Computed values

Calculations on the initial uptake of WCl5 after the inhibitor acetic acid (100 Pa; a full layer wherever it stays) on bare W(110) versus amorphous Si3N4 with 4.3 NH2 and 4.3 NH per nm² (precursor at 10 Pa) with transition-state theory on r²SCAN+rVV10 (no better than guessing on published processes) (remark: this method missed its lab check on sticking probabilities; first steps on ideal surfaces, not a film's selectivity; one patch of a glass that a learned potential made; the limits are for a further step that takes 1 s or no time; the slab has a lower form; this approach missed its lab check on selectivity; uptake on Si3N4 may be too low; uptake on W(110) may be too low) yield a lower limit of log10 of the uptake rate on W(110) over that on Si3N4 (250 °C) of -23.4, a lower limit of log10 of the uptake rate on W(110) over that on Si3N4 (400 °C) of -18.2, a upper limit of log10 of the uptake rate on W(110) over that on Si3N4 (250 °C) of -19.2 and a upper limit of log10 of the uptake rate on W(110) over that on Si3N4 (400 °C) of -14.7.